crystal; space group; functional; remark; formation energy per atom [eV atom⁻¹]
AgIn4AlTe8; P-42m; AM05; doubtful: it includes the strain energy of another functional's geometry; -0.28